First-principles data

r²SCAN+rVV10 run on ScAl3N4(010) [wurtzite (11-20)] with a Co3O4(111) overlayer finished: work of separation (WoS) = 1.96 J/m2, minimum interfacial distance = 1.91 Å, interface dipole Δ = -0.13 eV
r²SCAN+rVV10 run on P-4m2 AlInP2(001) [zincblende (100)] on F-43m AlAs(100), fit 2 (remark: not checked against measurements) finished: band offset VBM(AlInP2) − VBM(AlAs) = -0.10 eV, band offset CBM(AlInP2) − CBM(AlAs) = 0.04 eV
r²SCAN+rVV10 with HSE06 band edges run on Cu(111) in contact with Ti-terminated CaTiO3(010) (orthorhombic perovskite type) finished: barrier height Φ_Bn = 0.38 eV
r²SCAN+rVV10 run on FeP2(010) with a hexagonal C(0001) overlayer (remark: this method failed a lab check: work of separation) finished: work of separation (WoS) = 0.35 J/m2
r²SCAN+rVV10 with dielectric-dependent hybrid r²SCAN band edges run on MgGeP2(110)/ZnSiAs2(110) heterostructure (remark: not checked against measurements) finished: band offset VBM(MgGeP2) − VBM(ZnSiAs2) = -0.72 eV, band offset CBM(MgGeP2) − CBM(ZnSiAs2) = -0.22 eV
r²SCAN+rVV10 with HSE06 band edges run on TiAl3(101) contact to Zr3GeO8(101) (remark: this method failed a lab check: a barrier's change between two metals on one substrate) finished: barrier height Φ_Bn = 1.09 eV, barrier height Φ_Bp = 4.62 eV
r²SCAN+rVV10 run on ilmenite-type CaSnO3(0001) with a WN(0001) overlayer finished: minimum interfacial distance = 2.59 Å, interface dipole Δ = 2.95 eV
r²SCAN+rVV10 with dielectric-dependent hybrid r²SCAN band edges run on InGaP2(100) [zincblende (110)]/ZnGeAs2(110) heterostructure (remark: not checked against measurements) finished: band offset VBM(InGaP2) − VBM(ZnGeAs2) = -0.48 eV, band offset CBM(InGaP2) − CBM(ZnGeAs2) = 0.44 eV
HSE run on GaAs(110)/AlAs(110) heterostructure (remark: this method missed its lab check) finished: band offset CBM(GaAs) − CBM(AlAs) = -0.09 eV; vs observed: the interface of GaAs with AlAs: conduction band offset 0.29 eV (AlAs's edge is the higher, 300 K)
r²SCAN+rVV10 run on MgF2(110) with a GaSe(0001) [P63/mmc] overlayer finished: work of separation (WoS) = 0.24 J/m2, minimum interfacial distance = 3.04 Å, interface dipole Δ = -0.10 eV
r²SCAN+rVV10 run on BaSnO3(110) with a RhTe(10-10) overlayer (remark: this method failed a lab check: work of separation) finished: work of separation (WoS) = 0.81 J/m2
r²SCAN+rVV10 run on AlInAs2(100) [zincblende (110)]/CuBr(110) heterostructure (remark: not checked against measurements) finished: band offset VBM(AlInAs2) − VBM(CuBr) = 0.02 eV, band offset CBM(AlInAs2) − CBM(CuBr) = 0.28 eV